Computed values

Calculations on the BaCu2GeS4(10-10) surface (P3_121, #152) (terminated by a half-occupied layer of S over Ge, from the bulk band edges) with r2SCAN yield an IP of 4.72 eV.